Calculated properties

We ran PBEsol on Ag5PS4ICl [Pm] and found that its formation energy referenced to the Amm2 phases of Ag5PS4I2 and Ag5PS4Cl2 is -3.769 meV/atom.
We ran PBEsol on Ag10P2S8I3Cl [Cm] and found that its formation energy referenced to the Amm2 phases of Ag5PS4I2 and Ag5PS4Cl2 is -3.838 meV/atom.